Simulation summary

According to r²SCAN+rVV10, the (0001) surface of WMoS4 (P-3m1) (ending in S over Mo, S, S and W, from the bulk band edges) has an electron affinity of 4.40 eV.
According to r2SCAN meta-GGA, the monoclinic Sc3Se4 (201) surface (C2/m, No. 12) (terminated by Se over Sc) has a work function of 4.06 eV.
At the HSE06 hybrid DFT level, interstitial O in CaGa2O4 (P21/c) shows a transition level above valence band (+1/0) of 1.43 eV, a transition level below conduction band (+1/0) of 3.46 eV, a transition level above valence band (0/-2) of 2.89 eV and a transition level below conduction band (0/-2) of 1.99 eV.
According to r2SCAN meta-GGA, the triclinic Co7Al12 (001) surface (P-1, No. 2) (terminated by Al over Al and Co and, on the other side, terminated by 2 Al over Co) has a mean surface energy of 2.06 J/m² and a mean tensile surface stress averaged over directions of 1.7 N/m.
According to HSE06 hybrid DFT, the V_Ga-Ca_Ga complex in GaN (gallium mononitride) (remark: Ca_Ga–v_Ga(+2) can rearrange into a lower defect; the host may rearrange around Ca_Ga–v_Ga(+2); Ca_Ga–v_Ga can rearrange into a lower defect) has a net spin moment (charge +2) of 2 μB.
According to r2SCAN meta-GGA, the (121) surface of LiCuVO4 (Imma) (ending in O over half a plane of Li and 3 O, from the bulk band edges) has an ionization potential of 6.59 eV.
At the r2SCAN meta-GGA level, the orthorhombic La2Ni2Zn (001) surface (Immm, No. 71) (terminated by La over Ni2Zn) shows a tensile surface stress averaged over directions of 2.5 N/m.
At the r²SCAN with HSE06 band edges level, a Mg_In center in orthorhombic perovskite lanthanum indium oxide shows a zero phonon line (electron capture at charge 0) of 3.70 eV, a relaxation energy (electron capture at charge 0) of 0.91 eV, a mean phonon energy (electron capture at charge 0) of 46 meV, a lower bound on the Huang Rhys factor (electron capture at charge 0) of 19.7, a classical barrier to nonradiative capture (electron capture at charge 0) of 2.12 eV and an emission peak if radiative (electron capture at charge 0) of 2.78 eV.
According to HSE06 hybrid DFT, a N_Te center in tetragonal Ag2ZnSnTe4 (I-4, No. 82) has a transition level above valence band (0/-1) of 0.04 eV and a transition level below conduction band (0/-1) of 0.84 eV.
According to r²SCAN with HSE06 band edges, a N_In center in orthorhombic InAlN2 (Pmc21, No. 26) (in equilibrium with the host's decomposition products) has a formation energy with Fermi level in mid gap of 6.33 eV.
According to r²SCAN+rVV10 with HSE06 band edges, N on Te's site in Mg3CdTe4 (P-43m) (in the growth that favours it most) (remark: further charges may be stable) has a formation energy with Fermi level at valence band top (charge +1) of 2.86 eV, a formation energy with Fermi level at valence band top (charge 0) of 2.79 eV and a formation energy with Fermi level at valence band top (charge -1) of 3.17 eV.
At the r2SCAN meta-GGA level, the (101) surface of HfFeP (Pnma) (ending in HfP over Hf) shows a surface energy of 2.20 J/m².
At the r²SCAN+rVV10 with HSE06 band edges level, a V_Bi center in monoclinic Bi2WO4(TeO3)2 (C2/c, No. 15) (remark: further charges may be stable) shows a transition level above valence band (+2/+1) of 0.41 eV, a transition level below conduction band (+2/+1) of 3.49 eV, a transition level above valence band (+1/-1) of 1.01 eV, a transition level below conduction band (+1/-1) of 2.90 eV, a transition level above valence band (-1/-3) of 1.02 eV and a transition level below conduction band (-1/-3) of 2.89 eV.
According to r2SCAN meta-GGA, Al and Rh on each other's sites in trigonal Ac3Al2RhO9 (P-3m1, No. 164) (charge: 0) has an energy to exchange two nearby atoms of 0.39 eV.
At the r2SCAN meta-GGA level, a Sc_Hf center in monoclinic HfZrO4 (hafnium zirconate) (Pc, No. 7) (atomically ordered alloy) (remark: the host may rearrange around Sc_Hf(+1)) shows a transition level above valence band (+1/0) of -0.13 eV.
At the r²SCAN with HSE06 band edges level, a V_Ca center in triclinic Ca5Ge3O11 (P-1, No. 2) (2i position, fractional coordinates 0.0, 0.03, 0.24) shows a unpaired electrons (charge +3) of 1, a unpaired electrons (charge +2) of 2, a unpaired electrons (charge -1) of 1 and a unpaired electrons (charge -2) of 0.00.
According to PBE0, the H_i-O_N complex in orthorhombic Si2N2O (disilicon dinitride oxide) (Cmc21, No. 36) has a binding energy (positive if they attract) (O_N(+1) + H_i(-1) → O_N–H_i(0)) of 2.76 eV.
According to r²SCAN with HSE06 band edges, P vacancy in In3GaP4 (P-43m) (remark: further charges may be stable) has a transition level above valence band (+3/+1) of 0.10 eV, a transition level below conduction band (+3/+1) of 1.47 eV, a transition level above valence band (+1/-1) of 1.08 eV and a transition level below conduction band (+1/-1) of 0.49 eV.
At the r2SCAN meta-GGA level, a random alloy of CuIn0.625Ga0.375Se2 (I-42d) shows a formation energy of -0.56 eV per atom.
According to HSE06 hybrid DFT, a V_Mo center in alpha-dibismuth trimolybdenum dodecaoxide (reduced coordinates (0.26, 0.13, 0.8), position 4e) has a transition level above valence band (-1/-2) of 1.36 eV, a transition level below conduction band (-1/-2) of 2.32 eV, a transition level above valence band (-2/-6) of 2.67 eV and a transition level below conduction band (-2/-6) of 1.01 eV.
At the r²SCAN+rVV10 with HSE06 band edges level, interstitial H in Bi6TeO12 (R-3) (in the growth that favours it most) (remark: further charges may be stable) shows a formation energy with Fermi level in mid gap of 0.41 eV.
At the HSE06 hybrid DFT level, diffusion of the Al_Sn-V_Sn complex in rutile tin(IV) oxide (5- charge state) (remark: The guest and the vacancy have formal charges of one sign, so they may repel, and be kept together only by the definition; this method missed its lab check) shows a migration barrier (in all three dimensions) of 1.90 eV.
According to r2SCAN meta-GGA, a random alloy of SrGaAl3O7 (C2/c, No. 15) has a mixing energy of 2.4 meV/atom, an interaction parameter of 0.038 eV per shared site, a density of 3.63 g/cm³ and a volume above Vegard's law of 0.0 %.
At the r²SCAN with HSE06 band edges level, a V_Ga center in cubic TaPtGa (F-43m, No. 216) (remark: further charges may be stable) shows a transition level above valence band (-1/-2) of 1.03 eV, a transition level below conduction band (-1/-2) of 0.60 eV, a transition level above valence band (-2/-3) of 1.11 eV and a transition level below conduction band (-2/-3) of 0.52 eV.